Simulation summary

r²SCAN on r²SCAN+rVV10 geometries run on bare Mo(110), surface Mo atom (bonded to 10 Mo, and to C and Al of the adsorbate; 0.1 Å above the adsorbate-free surface's top heavy atom; one of 3 alike) beside intact adsorbed AlMe3, coverage 0.89 per nm² (remark: at best metastable, as a reacted form is lower) finished: Bader charge of Mo (ground state) = 0.03 e, Bader charge of Mo (with the core hole, counting its charge) = -0.42 e